Computed values

With r2SCAN, we obtain for Pd5Pt6Al (space group Immm) a maximum ρλ over the transport axes of 10.3 ×10⁻¹⁶ Ω m². Calculations on Au6AlSn (space group C2/m) with r2SCAN yield a DOS at EF with SOC of 0.27 per eV per atom. Calculations on CsCe2CuS4 (space group Cmcm) with r2SCAN+rVV10 yield a hole effective mass along the a axis of 27 m₀. Calculations on LaAlV2O8 (space group P-3m1) with r2SCAN yield a nearest-neighbour V–O distance of 1.66 Å, a nearest-neighbour Al–O distance of 1.88 Å and a nearest-neighbour La–O distance of 2.53 Å. With r2SCAN, we obtain for ordered Hf0.5Ti0.5P (space group P63mc) an interband imaginary permittivity ε″ at 0.5 eV of 50, an interband imaginary permittivity ε″ at 0.75 eV of 44, an interband imaginary permittivity ε″ at 1 eV of 37, an interband imaginary permittivity ε″ at 1.25 eV of 27, an interband imaginary permittivity ε″ at 1.5 eV of 26 and an interband imaginary permittivity ε″ at 2 eV of 17. With r2SCAN, we obtain for Hf2Pd3CuAl2 (space group P3m1) a Hf 5d partial density of states at the Fermi level per eV per Hf atom of 0.65, a Pd 4d partial density of states at the Fermi level per eV per Pd atom of 0.14, a Cu 3d partial density of states at the Fermi level per eV per Cu atom of 0.10 and an Al 3p partial density of states at the Fermi level per eV per Al atom of 0.34. Calculations on Cd7(HPO4)2(PO4)2(SeO3)2 (space group P21/c) with r2SCAN yield a heat of formation of -1.7 eV atom⁻¹. With r2SCAN+U, we obtain for CaMo5O8 (space group P21/c) a principal EFG component Vzz at the Ca site of 1.06 ×10²¹ V/m², an asymmetry parameter η of the Ca EFG tensor of 0.73, a magnitude of CQ(Ca) of 1.04 MHz and a highest-frequency Ca NQR line of 0.211 MHz. With r2SCAN, we obtain for Y2Ni4Ge3Si (space group P-4m2) a D(EF) of 0.52 per eV per atom. Calculations on MgNb4VO12 (space group P1) with r2SCAN+U yield an elastic constant C45 of -1.0 GPa, an elastic constant C46 of 5.5 GPa and an elastic constant C56 of -9.7 GPa. With r2SCAN, we obtain for Li2CaTa2O7 (space group Cmcm) an occupation n_5d per Ta atom of 2.4, an occupied Ta 5d band center relative to the valence band maximum of -3.58 eV, an occupation n_2p per O atom of 5.0 and an occupied O 2p band center relative to the valence band maximum of -2.06 eV. With r2SCAN, we obtain for ScTiCu4Ga2 (space group P4/mmm) a modulus of rigidity (G) of 53.5 GPa, a Young's modulus (Y) of 142 GPa, a Poisson's ratio σ of 0.32, a ρ of 7.32 g/cm^3, an incompressibility K of 134 GPa and a universal anisotropy factor AU of 2.4. With r2SCAN shifted to the HSE06 gap with spin–orbit coupling, we obtain for K2Bi(CO3)(PO4) (space group P21/m) an energy at which direct absorption first reaches 1 per micrometre of 4.56 eV, a computed offset of the absorption onset above the band gap of 0.06 eV, an energy at which direct absorption first reaches 10 per micrometre of 4.56 eV, a direct absorption coefficient at 589 nm of 0.00 per μm and a limiting efficiency of a 0.5-micrometre-thick solar cell based on the direct absorption spectrum of 0.0 %. With r2SCAN, we obtain for BaPaO3 (space group Pm-3m) an occupation n_5p per Ba atom of 5.9, an occupied Ba 5p band center relative to the valence band maximum of -15.81 eV, an occupation n_6d per Pa atom of 1.5, an occupied Pa 6d band center relative to the valence band maximum of -6.57 eV, an occupation n_5f per Pa atom of 1.9 and an occupied Pa 5f band center relative to the valence band maximum of -2.58 eV. With r2SCAN, we obtain for SrYAlS4 (space group P21/m) an average Bader volume per Sr atom of 19.3 Å3, an average Bader volume per Y atom of 14.9 Å3, an average Bader volume per Al atom of 4.7 Å3 and an average Bader volume per S atom of 31.7 Å3. Calculations on W3Mo2Cr (space group Cmmm) with r2SCAN yield a W 5d partial density of states at the Fermi level per eV per W atom of 0.25, a Mo 4d partial density of states at the Fermi level per eV per Mo atom of 0.47 and a Cr 3d partial density of states at the Fermi level per eV per Cr atom of 0.72. Calculations on Ba3MnHf2O9 (space group P-3m1) with r2SCAN+U yield a nearest-neighbour Mn–O distance of 1.95 Å, a nearest-neighbour Hf–O distance of 2.07 Å and a nearest-neighbour Ba–O distance of 2.86 Å. Calculations on K3Sc3NpS8 (space group R-3m) with r2SCAN+rVV10 yield a mean atomic volume of 25 Å3/atom. Calculations on NpI3 (space group Cmcm) with HSE06 yield a computed VBM–CBM gap of 2.6 eV. Calculations on MnAg4Au3 (space group C2/m) with r2SCAN yield a Mn 3d partial density of states at the Fermi level per eV per Mn atom of 0.48, an Ag 4d partial density of states at the Fermi level per eV per Ag atom of 0.043 and an Au 5d partial density of states at the Fermi level per eV per Au atom of 0.090. With r2SCAN, we obtain for CaPdCuP2 (space group I-4m2) an abs. cross section per particle volume (small sphere in water, 400–700 nm) of 14 μm²/μm³ and an abs. cross section per particle volume (small sphere in water, 700–1350 nm) of 10 μm²/μm³. With r2SCAN, we obtain for YMnNiP2 (space group I-4m2) a modulus of rigidity (G) of 64.2 GPa, a Young's modulus (Y) of 161 GPa, a Poisson's ratio σ of 0.25, a ρ of 5.92 g/cm^3, an incompressibility K of 104 GPa and a universal anisotropy factor AU of 0.43. Calculations on LiBaGdS3 (space group C2/m) with r2SCAN yield a ΔE to next VB (same spin) of 0.07 eV. With r2SCAN+U+rVV10, we obtain for Ag2Mn3Br8 (space group R-3m) a magnetic moment per atom of 0.0 Bohr magnetons per atom. Calculations on TiO(IO3)2 (space group Cmc21) with r2SCAN+rVV10 yield an effective mass of holes in the b direction of 0.40 m₀, a hole effective mass along the a axis of 2.6 m₀ and a hole effective mass along c of 5.0 m₀. Calculations on ErCoSi (space group Pnma) with r2SCAN yield a D(EF) of 0.65 per eV per atom. Calculations on Ba3Al2PuO8 (space group P-3m1) with r2SCAN+U yield a magnetic moment per atom of 0.3 Bohr magnetons per atom. Calculations on Y5Cu2In (space group I4/mcm) with r2SCAN yield an occupation n_4d per Y atom of 2.1, an EF-referenced center of mass of the occupied Y 4d partial DOS of -1.44 eV, an occupation n_3d per Cu atom of 9.7, an EF-referenced center of mass of the occupied Cu 3d partial DOS of -3.29 eV, an occupation n_5s per In atom of 1.2 and an EF-referenced center of mass of the occupied In 5s partial DOS of -5.69 eV. With r2SCAN, we obtain for CsBC4N4 (space group I41/a) a magnitude of CQ(B) of 0.014 MHz, a highest-frequency B NQR line of 0.007 MHz, a principal EFG component Vzz at the C site of -4.85 ×10²¹ V/m², an asymmetry parameter η of the C EFG tensor of 0.02, a principal EFG component Vzz at the N site of -8.78 ×10²¹ V/m² and an asymmetry parameter η of the N EFG tensor of 0.01. With r2SCAN, we obtain for Fe4Rh5 (space group I4/mmm) an interband imaginary permittivity ε″ at 0.5 eV of 114, an interband imaginary permittivity ε″ at 0.75 eV of 76, an interband imaginary permittivity ε″ at 1 eV of 52, an interband imaginary permittivity ε″ at 1.25 eV of 50, an interband imaginary permittivity ε″ at 1.5 eV of 44 and an interband imaginary permittivity ε″ at 2 eV of 35. Calculations on KTiVBr6 (space group C2/c) with r2SCAN+U+rVV10 yield a principal EFG component Vzz at the K site of -0.83 ×10²¹ V/m², an asymmetry parameter η of the K EFG tensor of 0.26, a magnitude of CQ(K) of 1.22 MHz, a highest-frequency K NQR line of 0.615 MHz, a principal EFG component Vzz at the Ti site of 8.69 ×10²¹ V/m² and an asymmetry parameter η of the Ti EFG tensor of 0.23. With r2SCAN+rVV10, we obtain for KLiSnCl6 (space group P-31c) an ab-plane hole mass of 9.7 m₀ and a hole effective mass along c of 22 m₀.